We ran r2SCAN+rVV10 on the band of the O-H stretch of weakly hydrogen-bonded OH bonded to Hf (one mode per cell) at the reacting site before the step O-Hf(C5H5)(OH)2* + H2O → O-Hf(OH)3* + CpH (earlier: HfCp(NMe2)3 binds at O-H and loses NMe2 as HNMe2, then H2O replaces the grafted group's NMe2 with OH, releasing HNMe2 (twice)) on hydroxylated (101) face of α-cristobalite SiO$_2$ with 4.9 OH nm⁻² present as single silanols (in-plane cell area of 1.6 nm²) (remark: such values missed their lab check in r2SCAN+rVV10) and found that its harmonic vibrational frequency is 3707 cm-1 and its vibrational wavenumber in the harmonic approximation with hydrogen exchanged for deuterium is 2698 cm-1. We ran DFT (PBEsol) on the band of the up-and-down vibration of H bonded to three Mo (mixed with the in-plane vibration of H bonded to three Mo; one mode per cell) at the reacting site after the step C5H5* → C5H4* + H* (earlier: Cp is adsorbed alone) on bare Mo(110) (1.1 nm² cell) (remark: such values missed their lab check in r2SCAN+rVV10; the product may have lower forms) and found that its harmonic vibrational frequency is 1195 cm-1. When O on Se's site next to Ta on W's site in 2H-WSe2 (P63/mmc) (2H polytype, at the measured lattice, charge -1, Cs symmetry, local vibrational mode: the 3rd highest of 4) is calculated with r2SCAN meta-GGA, the harmonic frequency is 485 cm-1 and the harmonic wavenumber after ¹⁶O → ¹⁸O isotopic substitution of the defect's oxygen is 459 cm-1. When a gain peak (mostly the antisymmetric C-H stretch of CH3 bonded to N; the highest in wavenumber of 4 such) in the infrared difference spectrum (after less before, reacting groups only, field normal to the surface, 20 cm-1 line width) of the step Hf(NMe2)4 → Hf(NMe2)3* + NMe2* on bare AlN(10-10) surface with no adsorbates (in-plane cell area of 0.9 nm²) is calculated with r2SCAN+rVV10 (remark: the product may have lower forms), the harmonic vibrational frequency is 3059 cm-1. We ran rev-vdW-DF2 on the band of the C-O stretch of CO bonded to W (the lower in wavenumber of 2 such; 2 modes per cell) at the reacting site after the step W(CO)6 → W(CO)5* + CO* on uncovered (0001) face of ruthenium (in-plane cell area of 1.0 nm²) (remark: such values missed their lab check in r2SCAN+rVV10; the product may have lower forms) and found that its intensity-weighted harmonic frequency ΣI_iω_i/ΣI_i is 1995 cm-1. When a loss peak (mostly the Si-H stretch of SiH3 bonded to O; the higher in wavenumber of 2 such) in the infrared difference spectrum (after less before, reacting groups only, field normal to the surface, 20 cm-1 line width) of the step O-SiH3* + H2O → O-SiH2(OH)* + H2 (earlier: SiH3(NiPr2) binds at O-H and loses NiPr2 as HNiPr2) on amorphous InGaZnO$_4$ with 6.9 OH/nm² (in-plane cell area of 1.2 nm²) is calculated with r2SCAN+rVV10 (remark: such values missed their lab check in r2SCAN+rVV10; one small patch, and a learned potential made the glass; the product may have lower forms), the harmonic vibrational frequency is 2231 cm-1. When the band of the bend of GeH bonded to three Si (2 modes per cell) at the reacting site before the step Cl* + H* → HCl(g) (at two neighbouring top atoms (Ge-Cl and Ge-H)) on H/Si(111) (H-capped everywhere but the reacting site) (in-plane cell area of 1.2 nm²) is calculated with r2SCAN+rVV10, the intensity-weighted harmonic frequency ΣI_iω_i/ΣI_i is 570 cm-1 and the vibrational wavenumber in the harmonic approximation with hydrogen exchanged for deuterium is 407 cm-1. We ran rev-vdW-DF2 on the band of the Hf-O stretch of OH bonded to Hf (mixed with the symmetric Al-O stretch of OH bonded to two Al and Hf; one mode per cell) at the reacting site after the step O-HfCl3* + H2O → O-HfCl2(OH)* + HCl (earlier: HfCl4 binds at O-H and loses Cl as HCl) on hydroxylated α-Al2O3(0001), with 15.3 bridging OH per nm² (1.4 nm² cell) (remark: such values missed their lab check in r2SCAN+rVV10; the product may have lower forms; less sure, as it couples to atoms that were held) and found that its harmonic vibrational frequency is 580 cm-1. When the band of the symmetric N-H stretch of weakly hydrogen-bonded NH2 bonded to Ga (one mode per cell) at the reacting site after the step N-H* + HfCl4 → N-HfCl3* + HCl on GaN(10-10), with one NH2 on each top Ga and one H on each top N (1.0 nm² cell) is calculated with rev-vdW-DF2 (remark: the product may have lower forms), the harmonic vibrational frequency is 3345 cm-1. When Ti on Hf's site next to interstitial O in monoclinic HfO2 (P21/c) (charge +1, C1 symmetry, local vibrational mode: the only one, mainly a stretch of O-O) is calculated with PBEsol at r2SCAN's lattice (remark: its lab check passed, but had no case like this), the harmonic frequency is 952 cm-1. We ran DFT (PBEsol) on the band of the antisymmetric deformation of CH3 bonded to N (4 modes per cell) at the reacting site after the step N-Hf(NH2)(NMe2)2* + NH3 → N-Hf(NH2)2(NMe2)* + HNMe2 (earlier: Hf(NMe2)4 binds at N-H and loses NMe2 as HNMe2, then NH3 replaces the grafted group's NMe2 with NH2, releasing HNMe2) on β-Si3N4(0001) with 6.0 NH2 and 6.0 NH per nm² (1.5 nm² cell) (remark: such values missed their lab check in r2SCAN+rVV10; another conformer than in r2SCAN+rVV10; the product may have lower forms) and found that its intensity-weighted harmonic frequency ΣI_iω_i/ΣI_i is 1404 cm-1. When the band of the umbrella of CH3 bonded to Si (3 modes per cell) at the reacting site after the step SiMe3(NMe2) → SiMe3* + NMe2* on Ga$_2$O$_3$(010) (β phase, clean surface) (in-plane cell area of 1.4 nm²) is calculated with DFT (PBEsol) (remark: such values missed their lab check in r2SCAN+rVV10; the product may have lower forms), the intensity-weighted harmonic frequency ΣI_iω_i/ΣI_i is 1205 cm-1. When the (V$_{\mathrm{Cd}}$ + H$_{\mathrm{i}}$) complex in zinc blende cadmium(II) telluride (F-43m) (charge +1, Cs symmetry, local vibrational mode: the 2nd highest of 3 found about its light atoms, a bend or wag of H across its bond to Te) is calculated with HSE06 at r2SCAN's lattice, the harmonic frequency calculated in the 64-atom host supercell with one k-point is 412 cm-1. We ran DFT (PBEsol) on the band of the antisymmetric deformation of CH3 bonded to N (the lower in wavenumber of 2 such; 2 modes per cell) at the reacting site before the step SiMe3* → SiMe2* + Me* (earlier: SiMe3(NMe2) dissociates at its bond to NMe2) on uncovered (111) face of iridium (in-plane cell area of 1.0 nm²) (remark: such values missed their lab check in r2SCAN+rVV10) and found that its intensity-weighted harmonic frequency ΣI_iω_i/ΣI_i is 1315 cm-1. We ran HSE06 hybrid DFT on the (N$_{\mathrm{S}}$ + W$_{\mathrm{Mo}}$) complex in molybdenite (molybdenum(IV) sulfide) (P6$_3$/mmc) (2H polytype, at the measured lattice, charge -1, Cs symmetry, local vibrational mode: the 2nd highest of 4) and found that its harmonic frequency is 571 cm-1. We ran PBEsol at r2SCAN's lattice on interstitial O in bixbyite In2O3 (Ia-3) (charge -2, C3 symmetry, local vibrational mode: the 2nd highest of 3, mostly of atoms other than the defect's O) (remark: its lab check passed, but had no case like this) and found that its harmonic frequency calculated in the 80-atom host supercell with one k-point is 666 cm-1. When the (Al$_{\mathrm{Zn}}$ + Cu$_{\mathrm{Zn}}$) complex in wurtzite zinc monoxide (P6$_3$mc) (charge 0, C1 symmetry, local vibrational mode: the 4th highest of 7, mostly of atoms other than the defect's Al) is calculated with r2SCAN meta-GGA (remark: its lab check passed, but had no case like this; the structure may be metastable in r2SCAN), the harmonic frequency is 658 cm-1. We ran rev-vdW-DF2 on the band of the bend of SH bonded to Ge and Hf (the lower in wavenumber of 2 such; one mode per cell) at the reacting site after the step S-H* + HfCl4 → S-HfCl3* + HCl on fully passivated Ge(100)-2×1 with one SH on each dimer atom along one side of the row and one H on each along the other (in-plane cell area of 1.3 nm²) (remark: the product may have lower forms) and found that its harmonic vibrational frequency is 552 cm-1. When the (N$_{\mathrm{O}}$ + Si$_{\mathrm{Y}}$) complex in cubic yttrium(III) oxide (charge +3, C1 symmetry, local vibrational mode: the highest of 5, mainly a stretch of O-N) is calculated with RPBE at r2SCAN's lattice (remark: its lab check passed, but had no case like this), the harmonic frequency is 952 cm-1. When B on Si's site next to Mg on Si's site in 4H-SiC (P63mc) (4H polytype, charge 0, C1 symmetry, local vibrational mode: the 2nd highest of 3, in a phonon gap) is calculated with HSE06 at r2SCAN's lattice (remark: its lab check passed, but had no case like this; the ground state's spin is unsure), the harmonic frequency is 702 cm-1. When the (Be$_{\mathrm{In}}$ + V$_{\mathrm{P}}$) complex in zinc blende indium monophosphide (charge 0, Cs symmetry, local vibrational mode: the 9th highest of 9, in a phonon gap) is calculated with r2SCAN meta-GGA (remark: its lab check passed, but had no case like this), the harmonic frequency is 229 cm-1.